{"formula": "GaInO4Zn", "sg": "P2/m, No. 10", "case": "Ag_Ga defect, Ga and Zn ordered in rows, charge -2, atom: O with 1 Ga at 1.81 Å, 2 Zn at 1.90 to 2.05 Å and 1 Ag at 2.29 Å, 2.3 Å from the defect", "xc": "PBEsol ΔSCF on r2SCAN geometries", "remark": "such values missed their lab check", "core-level O 1s binding-energy shift (relative to the same site in the perfect crystal) [eV]": -1.40, "core-level O 1s binding-energy shift (relative to the mean over O's sites in the perfect crystal) [eV]": -1.13}